Simulation summary

CaZrGeO5 (P-1, triclinic), Sb(Ge) / r2SCAN with HSE06 band edges / full width at half maximum of the emission band at 300 K for hole capture at charge -1: 0.77 eV